Crystal	Case	Theory	Remark	Shortest Ga–N bond [Å]	Distance from Ga to its farthest bonded N neighbor [Å]	Substrate–adsorbate bond distance d(Ga–Cl) [Å]
pristine GaN(10-10)	surface Ga atom (bonded to 3 N, and to Cl of the adsorbate; level with the adsorbate-free surface's top heavy atom; one of 2 alike) beside intact adsorbed TiCl4, coverage 1.01 × 10¹⁴ cm⁻²	r2SCAN+rVV10	partly dissociated, with a bond stretched by over 18%	1.84	1.95	2.38